First-principles data

## Al2SnO5 [Cmcm, no. 63]
the study of doping limits (r2SCAN, against HSE06's band edges) results
CBM energy minus n-type Fermi-level pinning energy: 1.67 eV
p-type Fermi level limit above Ev: 1.90 eV

## MgIn2N2 [R-3m, no. 166]
the study of doping limits (r2SCAN, against HSE06's band edges) results
CBM energy minus n-type Fermi-level pinning energy: -0.56 eV
p-type Fermi level limit above Ev: 0.37 eV